* the gas-phase dissociative ionization e⁻ + BOI → BI⁺ + O + 2 e⁻: r2SCAN-D4//ωB97X-D3(BJ) (remark: not checked against measurements) thermochemical threshold at 0 K 17.54 eV
* gas-phase dissociative ionization e⁻ + GeMe3(OtBu) → GeMe3 + OtBu⁺ (rearranged) + 2 e⁻: B2GP-PLYP-D3(BJ)//ωB97X-D3(BJ) (remark: not checked against measurements) thermochemical threshold at 0 K 9.92 eV
* gas-phase dissociative electron attachment e⁻ + In(CH2tBu)Cl2 → In(CH2tBu)Cl + Cl⁻: PBE0-D3(BJ)//ωB97X-D3(BJ) (remark: not checked against measurements) thermochemical threshold at 0 K 0.37 eV
* gas-phase DI process e⁻ + SeH(CF3) → 2e⁻ + SeH⁺ + CF3: B2GP-PLYP-D3(BJ)//ωB97X-D3(BJ) (remark: not checked against measurements) thermochemical threshold at 0 K 12.34 eV
* gas-phase dissociative ionization e⁻ + Rh(thd)(CO)2 → Rh(thd)(CO)⁺ + CO + 2 e⁻, thd: 2,2,6,6-tetramethyl-3,5-heptanedionato: PBE0-D3(BJ)//ωB97X-D3(BJ) (remark: not checked against measurements) thermochemical threshold at 0 K 9.59 eV
* gas-phase DI channel e⁻ + TaCl5(OH2) → 2e⁻ + TaCl4(OH2)⁺ + Cl: B2GP-PLYP-D3(BJ)//ωB97X-D3(BJ) (remark: not checked against measurements) thermochemical threshold at 0 K 10.45 eV
* the gas-phase dissociative ionization e⁻ + SO2Cl2 → SOCl2⁺ + O + 2 e⁻: ωB97M-V//ωB97X-D3(BJ) (remark: not checked against measurements) thermochemical threshold at 0 K 14.68 eV
* the gas-phase ion-pair formation e⁻ + B(OMe) → B⁺ + OCH3⁻ + e⁻: CCSD(T)//ωB97X-D3(BJ) (remark: not checked against measurements) thermochemical threshold at 0 K 12.90 eV